Simulation summary

cubic GaP, vanadium dopant on a Ga site, lowest-energy structure taken separately for each charge by r2SCAN (remark: not checked against measurements) => transition level ε(0/−) measured from the VBM 1.48 eV, pressure coefficient of ε(0/-1) − E$_{V}$ 5 meV/GPa, shift per unit pressure of the (0/-1) trap depth measured from the conduction band edge, E$_{C}$ − E$_{T}$ -24 meV/GPa
the gas-phase abstraction Ru(acac)2(CO)2 + OH → Ru(CH3C(O)CHC(CH2)O)(acac)(CO)2 + H2O, acac: acetylacetonate by r²SCAN-D4//ωB97X-D3(BJ) (remark: the same calculation in ωB97M-V missed its lab check on activation energies) => activation enthalpy ΔH‡ at 298 K for the doublet pathway from isolated reactants -38.2 kJ/mol